compound; symmetry; case; theory; result
monoclinic C4O2Se4; P21/c, #14; -0.75% (010) biaxial strain; r2SCAN+D4; V/N 19 Å³/atom
TaPtNi2; P4/mmm; -; DFT (PBEsol); "D(E) averaged from about 0.2 eV below to about 0.2 eV above E_F 1.272 states/eV per atom; average Fermi velocity 1.898 10⁵ m/s"